crystal, space group, measured, functional, density [g/cm³], energy above competing phases [meV/atom], cohesive energy [eV/atom]
Na3AlAs2, Ibam, "density 2.8 g/cm³ (orthorhombic, calculated from lattice parameters, X-ray)", r2SCAN, 2.82, -42, 2.76